WC predicts that HfSiO4 (hafnium silicate) (space group Cmmm, No. 65) (on the lattice of TiSiO4) has a hole effective mass mh* harmonically averaged over directions of 1.617 m0.

rVV10 predicts that Ti2Nb3Co5 (space group P4/mmm) has a theoretical band-gap energy of 0.00 eV.

AM05 predicts that MgZnS2 (magnesium zinc sulfide) (space group P3m1, No. 156) has a volume of 21.0 Å^3/atom.

r2SCAN meta-GGA predicts that the Hf-Ti-Zn compound HfTi2Zn3 (space group P4/mmm, No. 123) has an elastic stiffness constant C44 of 98.85 GPa and a Poisson's ratio νH in the Hill approximation of 0.311.